Computed values

| Formula | Functional | Spontaneous polarisation [μC/cm²] |
|---|---|---|
| wurtzite-derived BeSiN₂ | r2SCAN, at 0 K, by one route | 163.6 |